First-principles data

A nearest-neighbor V_N–C_N pair in c-BN (charge 0, Cs symmetry, atom: the defect's C, with 4 B as neighbours) was studied in HSE06 at r2SCAN's lattice, where its single-atom (Einstein) wavenumber (stiffest axis, with all other atoms held) equals 1067 cm-1.